Simulation summary

According to r2SCAN meta-GGA, CoAg₃F₆ in R3̄m has a ρ_calc of 6.03 g/cm³ and a cohesive energy Ec of 3.45 eV/atom. According to r²SCAN+rVV10, GeNCl in Pca2₁ (no spin) has a calculated lowest direct bandgap of 3.82 eV.